Calculated properties

## (110) cubic InNa4O surface in F-43m
r2SCAN results
surface energy γ: 0.23 J/m²

## (0001) hexagonal CMo2Si3Zr3 surface in P63/mcm
r2SCAN results
surface energy γ: 2.29 J/m²

## (100) monoclinic In4Mg3Se9 surface in C2
r2SCAN+rVV10 results
surface energy γ: 0.64 J/m²

## (101) monoclinic Mo2O8Th surface in P21/c
r2SCAN results
surface energy γ: 0.58 J/m²

## (111) orthorhombic Ba4In4KLaO12 surface in Cmmm
r2SCAN results
surface energy γ: 0.81 J/m²

## Cs4(NH2)2S in P4/mbm, (112) surface
r2SCAN+rVV10 results
remark: perhaps lowered by a distortion
surface energy γ: 0.12 J/m²

## (100) tetragonal Bi2Sr4Te surface in I-42d
r2SCAN+rVV10 results
remark: may be polar
surface energy γ: 0.82 J/m²

## (211) cubic As8Pt9 surface in Fm-3m
r2SCAN+rVV10 results
surface energy γ: 1.19 J/m²

## (201) tetragonal Al2O6SrTh surface in P4/mmm
r2SCAN results
surface energy γ: 1.66 J/m²

## (0001) rhombohedral B3C3LiMg surface in R-3c
r2SCAN results
remark: may be polar
surface energy γ: 1.31 J/m²

## (10-11) rhombohedral Ca6F42SnTe7 surface in R3
r2SCAN results
remark: perhaps lowered by a distortion
surface energy γ: 0.17 J/m²

## Cu2Te3 in Pmma, (100) surface
r2SCAN results
surface energy γ: 0.24 J/m²

## (10-13) hexagonal HfRe4Y surface in P63mc
r2SCAN results
surface energy γ: 2.73 J/m²

## (10-11) rhombohedral HfZn surface in R-3m
r2SCAN results
surface energy γ: 1.91 J/m²

## Ra6AgS5 in P-3m1, (01-14) surface
r2SCAN+rVV10 results
surface energy γ: 0.42 J/m²

## (201) monoclinic Mn4N5Sc surface in C2/m
r2SCAN results
surface energy γ: 1.33 J/m²